compound  functional  valence offset (film less substrate) [eV]  conduction offset (film less substrate) [eV]
cubic NaBr (110)/cubic InP (110), coincidence cell 2  r2SCAN+rVV10 with HSE06 band edges  -2.24  1.72
orthorhombic Sb2S3 (100)/cubic GaP (110)  r2SCAN+rVV10 with HSE06 band edges  -0.644  -1.07